Simulation summary

* GaN, Ge atom occupying a N lattice site, charge +1, spin 1, about C3v symmetry, nucleus: Ga with 4 N at 1.96 Å, 3.31 Å from the atom with the most spin: r2SCAN on HSE06 geometries (remark: the isotropic part lacks core polarization; in a test radical the isotropic part was over 25% off the all-electron value) isotropic ⁶⁹Ga hyperfine coupling a -9.77 MHz, axial ⁶⁹Ga hyperfine coupling b (A∥ = a + 2b) -0.18 MHz
* monoclinic Ga2O3, Ni atom occupying a Ga lattice site, charge -1, spin 1, on the Ga site with 6 O at a mean 2.00 Å, about Cs symmetry, nucleus: Ga with 4 O at 1.80 to 1.88 Å, 3.35 Å from the atom with the most spin, mean of 2 alike: HSE06 (remark: the isotropic part lacks core polarization) isotropic ⁶⁹Ga hyperfine coupling a 7.07 MHz, axial ⁶⁹Ga hyperfine coupling b (A∥ = a + 2b) 0.62 MHz
* AsGa, pair made of the H interstitial and a vacancy on the As sublattice, charge +1, spin 1/2, about Cs symmetry, nucleus: Ga with 4 As at 2.45 to 2.46 Å, 4.08 Å from the atom with the most spin: DD-PBE0 on HSE06 geometries (remark: this charge is never the stable one; the isotropic part lacks core polarization) isotropic ⁶⁹Ga hyperfine coupling a 99.0 MHz, axial ⁶⁹Ga hyperfine coupling b (A∥ = a + 2b) 6.16 MHz
* GaInO4Zn (space group P2/m, #10), Pt atom occupying a Ga lattice site, Ga and Zn ordered in rows, charge +2, spin 1/2, about C1 symmetry, nucleus: Ga with 5 O at 1.85 to 2.17 Å, 3.42 Å from the atom with the most spin: HSE06 (remark: the isotropic part lacks core polarization) isotropic ⁶⁹Ga hyperfine coupling a 17.7 MHz, axial ⁶⁹Ga hyperfine coupling b (A∥ = a + 2b) 5.84 MHz